## monoclinic FeP3O11 (space group C2/c)
r2SCAN+U results
root-mean-square displacement of Fe along one axis at 0 K: 0.042 angstrom
root-mean-square displacement of P along one axis at 0 K: 0.044 angstrom
root-mean-square displacement of O along one axis at 0 K: 0.062 angstrom